Calculations on the [Hf(C5H9NO2)(OH)4(H2O)] species in an aqueous medium (octahedral, singlet, ligand bound by 1 carboxyl O, protonated at amine N; ligand, in any protonation state: L-prolinate) with ωB97M-V/SMD//B3LYP-D4 with no outer waters yield a Wiberg bond order from Hf to the ligand's carboxyl O of 0.35, a lowest Wiberg bond order from Hf to hydroxide of 0.75, a highest Wiberg bond order from Hf to hydroxide of 0.79 and a Wiberg bond order from Hf to water of 0.28.